Computed values

Formula & Space group & Case & Theory & Remark & Result \\
\hline
wurtzite GaN & P63mc & Fe on Ga's site next to Li on Ga's site, charge -2, Cs symmetry, local vibrational mode: the 5th highest of 9, mainly a stretch of N-Li, in a phonon gap & r2SCAN & its lab check passed, but had no case like this & harmonic wavenumber 500 1/cm; ν̃_harm (¹⁴N → ¹⁵N at an N 2.03 Å from the defect Li) 492 1/cm \\
CH$_{3}$CH$_{2}$OH(ads) on Mo(110) with an initial acetylacetonate coverage of 2.3 per nm² & - & 1.75 nm² cell, acac: acetylacetonate & optB88-vdW//rev-vdW-DF2 & the same calculation in rev-vdW-DF2 missed its lab check on clean surfaces; the layer has a lower arrangement that the search missed & surface binding energy of the adsorbate, E$_{b}$ (negative if bound) -0.91 eV \\
amorphous phase of In-Ga-Zn-O with 2:3:1 cation stoichiometry & - & O atom (bonded to 2 In and 1 Ga; 3.02 Å from the defect) at an O vacancy holding one H (charge -1; as H on metal; the missing O was bonded to 1 In, 1 Ga and 1 Zn; nearest metals In at 1.8 Å, Zn at 2.1 Å, Ga at 2.3 Å, In at 3.2 Å and In at 3.3 Å) & r2SCAN & not checked against measurements; a learned potential made the glass; it may ionize in a larger cell; metals trap two of the electrons, and in HSE06 such forms are almost never as stable as charge +1; includes a lasting rearrangement of the glass; without the cell's charged background, about 0.2 eV higher per unit of positive charge; with the core hole its sign may differ & initial-state O 1s core-level binding energy shift relative to the O average in the defect-free film -0.06 eV; initial-state ΔBE(O 1s) vs. the same atom without the defect -0.10 eV \\
Ga on In's site beside a vacancy of Se in free-standing monolayer InSe & - & - & HSE06 & such values missed their lab check & ε(2+/+) − E$_{v}$ 0.21 eV; E$_{c}$ − ε(2+/+) 2.06 eV; ε(+2/+1) − E$_{vac}$ -6.23 eV; ε(+/0) − E$_{v}$ 0.49 eV; donor ionization energy (+/0) 1.78 eV; ε(+1/0) − E$_{vac}$ -5.95 eV \\
OH-covered bixbyite In$_{2}$O$_{3}$(111), bridging OH site density 3.4 per nm² & - & reaction O-ZnCl* + H2O → O-Zn(OH)* + HCl (co-reactant's ligand exchange; following O-H* + ZnCl2 → O-ZnCl* + HCl; the grafted Zn is bonded to one O and one OH of the surface), 1.78 nm² cell & RPBE//r²SCAN+rVV10 & not checked against measurements & E$_{ads}$ before reaction (negative = bound) -0.69 eV; energy of reaction between isolated reactants and isolated products 1.01 eV; energy of reaction from isolated reactants to isolated products, at the best site identified 1.02 eV \\
Si vacancy decorated with 2 H atoms near the interface of Si$_{2}$N$_{2}$O on Si(001) & - & 3.5 Å into the Si from interface 1 & HISS & one site in one model; a nearby site is lower; a lower state of another sort isn't counted; a broken-symmetry spin state; not checked against measurements & E$_{bind}$(2 H) referenced to free atoms, positive for binding, q = -1 for both initial and final states 6.72 eV \\
A-type lanthanum oxide & - & $\mathrm{Al_{La}}$–$\mathrm{O_{i}}$ pair, charge +1, spin 1/2, about C1 symmetry, nucleus: La with 7 O at 2.34 to 2.82 Å, 5.02 Å from the atom with the most spin & HSE06 & the isotropic part lacks core polarization & isotropic HFCC for lanthanum-139 9.95 MHz; lanthanum-139 axial hyperfine parameter b (with A∥ = a + 2b) 1.65 MHz \\
monoclinic hafnium oxide & - & $\mathrm{Sr_{Hf}}$–$\mathrm{Cu_{i}}$ pair, in its lowest form at each charge & HSE06 & the supercell may bias an open shell's anisotropy; not checked against measurements & change in defect formation energy at -1.5% volumetric strain under hydrostatic deformation, charge state 0 386 meV; change in defect formation energy at +1.5% volumetric strain under hydrostatic deformation, charge state 0 -384 meV; E$_{form}$(ε$_{biax}$ = -2%) − E$_{form}$(ε$_{biax}$ = 0), (001) plane, q = 0 781 meV; E$_{form}$(ε$_{biax}$ = +2%) − E$_{form}$(ε$_{biax}$ = 0), (001) plane, q = 0 -749 meV; strain-induced shift in formation energy for charge state q = 0, uniaxial stress along [100], ε = -1% 192 meV; strain-induced shift in formation energy for charge state q = 0, uniaxial stress along [100], ε = +1% -197 meV \\
ZnSe (F-43m) at a substitutional Ga doping level of 6.9×10²⁰ cm⁻³ (Zn-site dopant fraction x = 3.12%) & - & periodic array of neutral dopants, at the undoped r2SCAN lattice, no spin-orbit coupling & TASK on r²SCAN geometries & not checked against measurements; its carriers are neither clearly free nor bound & calculated mean energy of the in-gap dopant band (majority spin, VBM = 0) 2.45 eV; calculated energy of the in-gap impurity band bottom in the majority-spin channel with respect to the valence band edge 2.16 eV; calculated top of the spin-up (majority) in-gap impurity band, referenced to the valence band top 2.51 eV; electron filling of the in-gap majority-spin dopant band 100 %; in-gap IB weight on Ga (majority spin, ↑) 37 %; degree of localisation of the majority-spin in-gap impurity band on the atoms neighbouring Ga 46 % \\
hexagonal germanium dioxide & - & $\mathrm{F_{O}}$–$\mathrm{Vac_{Ge}}$ pair, charge -1 & r2SCAN & - & Bader effective charge of an individual O atom at a distance of 4.7 Å from the defect center -1.27 e; Bader effective charge of an individual O atom at a distance of 4.8 Å from the defect center -1.26 e; Bader effective charge of an individual O atom at a distance of 6.1 Å from the defect center -1.25 e \\
dissociation of adsorbed Al(C$_{2}$H$_{5}$)$_{3}$ into adsorbed Al(C$_{2}$H$_{5}$)$_{2}$ and C$_{2}$H$_{5}$ on the Al/Ni-terminated NiAl(110) surface bearing 0.6 N,N'-diisopropylacetamidinate (iPr-amd) per nm² & - & 1.64 nm² cell, iPr-amd: N,N'-diisopropylacetamidinate & harmonic transition-state theory on RPBE//rev-vdW-DF2 & may be too fast, as any rise to the separated fragments isn't counted; the reactant is unbound in this method, so this means little & log₁₀ of the forward rate constant k$_{f}$ (s⁻¹) at 200 °C 9.2; log₁₀ of the forward rate constant k$_{f}$ (s⁻¹) at 300 °C 9.8; log₁₀ of the forward rate constant k$_{f}$ (s⁻¹) at 400 °C 10.2 \\
aqueous B-O bond cleavage of [B(OH)$_{3}$-OSiH$_{3}$]⁻ (borosilicate glass cluster model) by HF & - & 3 further explicit waters, etchant at 1 mol/L, dissociative path & DLPNO-CCSD(T)/CBS//B3LYP-D4 plus ωB97M-V/SMD solvation & this method missed its lab check & ΔG of the reactant complex vs. separated reactants (25 °C) 5.1 kJ mol⁻¹; Gibbs energy of the first transition state relative to the separated reactants, B-O breaks, 25 °C 25.6 kJ mol⁻¹; G(intermediate) − G(separated reactants) at 25 °C (bond cleaved, no new bond in its place) -23.1 kJ mol⁻¹; Gibbs energy of the B–F bond-forming transition state (TS2) at 25 °C measured from the reactants at infinite separation 12.9 kJ mol⁻¹; G(product complex) − G(separated reactants) at 25 °C -10.7 kJ mol⁻¹ \\
amorphous oxide of In and Ga in the atomic ratio 1:1 & - & O atom (of a hydroxyl; neighbours Ga at 1.87 Å (which has 4 O), In at 2.16 Å (5 O); H at 0.996 Å; 1.0 Å from the defect) at interstitial H (charge +1; as a hydroxyl; nearest metals Ga at 2.3 Å, Ga at 2.5 Å, In at 2.7 Å, In at 2.8 Å and Ga at 3.3 Å), 1 eV broadening, energy scale calibrated to ZnO's measured peak & LAK with a full core hole on r²SCAN geometries & not checked against measurements; a learned potential made the glass; includes a lasting rearrangement of the glass & maximum cross-section σ$_{max}$ of the 1st of 3 O K-edge absorption peaks 0.86 Mb; oxygen K-edge photoabsorption cross section at peak 2 of 3 1.26 Mb; O K-edge XANES peak cross-section (peak 3 of 3) 0.39 Mb \\
rutile tin dioxide & P4$_{2}$/mnm & $\mathrm{Co_{Sn}}$, net spin 1 μB at charge 0 and 2 μB at charge -1, in a metastable form at charge -1 & r2SCAN & a lower electronic state was found; such values missed their lab check & spectral width of the emission at T = 0 K (h⁺ capture, initial q = -1) 0.49 eV \\
wurtzite zinc oxide & P6$_{3}$mc & $\mathrm{Au_{Zn}}$, net spin 0 μB at charge +1 and 1 μB at charge 0 & r²SCAN + one-dimensional multiphonon theory with HSE06 coupling & one vibration describes it poorly; other routes probably dominate; such values missed their lab check badly, and real capture can be far faster & direct NMP electron capture cross section, 300 K, charge state +1 4.1e-16 cm² \\
molybdenum disilicide & I4/mmm & interstitial Rh diffusion & RPBE on r²SCAN geometries & not checked against measurements; may not be converged with the cell's size & dissolution energy of Rh at the rate-limiting saddle point (reference: bulk rhodium) 6.43 eV \\
AlH(CH$_{3}$)$_{2}$Cl* fragmentation step giving AlH(CH$_{3}$)Cl* + CH$_{3}$* on a RuAl(110) slab with an Al/Ru mixed termination & - & - & RPBE//rev-vdW-DF2 & only an estimate, as no saddle converged; further bonds break past the saddle & activation energy (E$_{a}$) relative to the adsorbed reactant state 0.08 eV \\
bilayer of MoSiGeN4 (N-Si-N-Mo-N-Ge-N from the bottom) in AbBcBbA CaAbAaC stacking & - & sites lettered from the bottom, anions in capitals & HSE06-D3(BJ) on r²SCAN+rVV10 geometries & not checked against measurements; sensitive to the layer spacing, which this method didn't relax & relative energy with respect to AbBcBbA BcCaCcB stacking -7.35 meV per unit cell \\
scandium trialuminide & Pm-3m & vacancy-mediated Ca diffusion, on Al's site, paired with a vacancy of Al & optB86b-vdW on r²SCAN geometries & the same calculation in r2SCAN missed its lab check & diffusion activation energy at constant vacancy concentration 0.86 eV \\
reaction Ru(cod)(CO)3* → Ru(CO)3* + cod* on Ru(0001) & - & cod: 1,5-cyclooctadiene & harmonic transition-state theory on optB88-vdW//rev-vdW-DF2 & the same calculation in rev-vdW-DF2 missed its lab check on barriers; a ligand is bound by another atom than usual & log₁₀(k_−1/s⁻¹), reverse step, per site with θ = 1 for each reacting adsorbate, T = 300 °C -7.0 \\
gaseous AlMe2(NC4H8) & - & name: dimethyl(pyrrolidino)aluminium & ωB97M-V//ωB97X-D3(BJ) & the ion is at best metastable & RMS radius of the excess-electron orbital in the relaxed anion 2.8 angstrom \\
(0001)-oriented 4H-SiC with a single OH attached to every outermost silicon atom & - & surface O atom (bonded to Si, and to W of the adsorbate; 0.1 Å above the adsorbate-free surface's top heavy atom) beside the adsorbed product of the step O-H* + WF6 → O-WF5* + HF, coverage 1.02 per nm² & HSE06 ΔSCF on r²SCAN+rVV10 geometries & its lab check passed, but had no case like this; an idealized termination; the product may have lower forms & O 1s binding energy (referenced to the vacuum level of the adsorbate-free surface, calibrated to one measured line) 537.22 eV \\
amorphous SiO$_{2}$ with an OH coverage of 4.1 nm⁻² & - & etch step (*O)2Si(OH)2 + HF(g) + H2O(g) → (*O)SiF(OH)2 + *OH + H2O(g) (HF breaking the Si-O back bond, with H2O as the proton's relay), at a site where one Si atom starts bonded to O at 1.60, O at 1.63, O at 1.64, O at 1.64 Å, 1.45 nm² cell & r²SCAN+rVV10 & one patch of a glass that a learned potential made; one site of one small amorphous model; the surface is metastable, as it has a lower form & zero-point correction to the activation barrier from the adsorbed state 0.04 eV; ZPE correction to the transition-state energy (vs. separated reactants) 0.21 eV; zero-point contribution to E$_{coads}$ of both molecules before reaction 0.17 eV; difference in zero-point vibrational energy between the separated products and the separated reactants 0.07 eV \\
superlattice of alternating (100) layers of anatase TiO$_{2}$ and GeO$_{2}$ & - & 2 and 2 cation planes in turn, stress-free, space group Pmna & r²SCAN+rVV10 & not checked against measurements & effective coordination number of Ge 6; maximum atomic displacement of Ge relative to its ideal position 0.03 angstrom; maximum atomic displacement of O relative to its ideal position 0.05 angstrom \\
NaCl-type MgO with 1 Zn substituted for Mg per 16 formula units & - & stress-free, space group Im-3m, pseudocubic axes a ≤ b ≤ c & LDA & not checked against measurements & unit-cell dimension a 4.165 angstrom; length of lattice vector b 4.165 angstrom; cell parameter along the c axis 4.165 angstrom; formula-unit volume 18.06 Å³ \\
niobium trialuminide & I4/mmm & vacancy-mediated Pt diffusion, on Al's site, paired with a vacancy of Al & optB86b-vdW on r²SCAN geometries & not checked against measurements & solute–vacancy binding energy (positive = attractive) -0.22 eV \\
ordered Hf$_{0.5}$Zr$_{0.5}$O$_{2}$ & Pc & $\mathrm{La_{Zr}}$–$\mathrm{W_{Hf}}$ pair, polar orthorhombic phase, Hf and Zr in alternate (001) planes, charge +1 & r2SCAN & - & Bader effective charge of an individual O atom at a distance of 0.9 Å from the defect center -1.18 e; Bader effective charge of an individual O atom at a distance of 2.1 Å from the defect center -1.14 e; Bader effective charge of an individual O atom at a distance of 2.2 Å from the defect center -1.30 e; Bader effective charge of an individual O atom at a distance of 2.6 Å from the defect center -1.25 e; Bader effective charge of an individual O atom at a distance of 2.7 Å from the defect center -1.26 e; Bader effective charge of an individual O atom at a distance of 2.9 Å from the defect center -1.32 e \\
reaction SiH3CH3* → CH3* + SiH3* on Ni-terminated δ-Ni2Si(100) (axes b < a < c) precovered with 5.7 CO per nm² & - & 1.05 nm² cell & harmonic transition-state theory on rev-vdW-DF2 & this method missed its lab check on clean surfaces' barriers; the layer rearranges into a higher form than its reference, and a lower one may exist; only an estimate, as no saddle converged & log₁₀ of the forward rate constant k$_{f}$ (s⁻¹) at 200 °C -7.0; log₁₀ of the forward rate constant k$_{f}$ (s⁻¹) at 300 °C -3.6; log₁₀ of the forward rate constant k$_{f}$ (s⁻¹) at 400 °C -1.3; log₁₀(k_−1/s⁻¹), reverse step, per site with θ = 1 for each reacting adsorbate, T = 300 °C -0.1; decadic logarithm of the reactive sticking coefficient at 300 °C in the absence of blocking by the layer -8.5 \\
Y-substituted polar orthorhombic HfO$_{2}$ with Y on 6.25% of cation sites and 1.56% of the O sites vacant to compensate it & - & clamped to the polar phase's (001) plane at +3% biaxial strain, in its own lowest orientation, one quasi-random Hf30Y2O63 cell & HSE06 on r²SCAN+rVV10 geometries & not checked against measurements & highest occupied level relative to that of the polar Pca2_1 film, aligned at the anions -0.03 eV; ΔE$_{C}$ relative to the polar Pca21 film (aligned at the anions) 0.05 eV \\
Mo_3 supported on the 0.5 ML (2×1) phase of O chemisorbed in the threefold hollows of W(110) & - & lowest form found, including any reaction with the surface & RPBE & the same calculation in r2SCAN+rVV10 missed its lab check; it reacts with the surface, and a lower structure may well be missing & cluster binding energy per atom vs. separated adatoms on the surface (positive = bound) 1.11 eV \\
H_i point defect near the interface of a-La$_{2}$O$_{3}$ on a-HfO$_{2}$ & - & 5.3 Å into the amorphous La2O3 from interface 2, bonded to 1 La + 1 O at charge +1, bonded to 3 La at charge -1 & HISS & one site in one model; shallow levels aren't counted; includes a wider rearrangement of the stack & preferred charge state for a Fermi level at the valence band top of amorphous La$_{2}$O$_{3}$ 1 e; stable charge state at the CBM of amorphous La$_{2}$O$_{3}$ -1 e \\
ordered Ga$_{0.875}$Al$_{0.125}$As & F-43m & $\mathrm{Sb_{Al}}$, an ordered alloy & DD-RSH-CAM & - & spectral width of the emission at room temperature (h⁺ capture, initial q = +1) 0.25 eV \\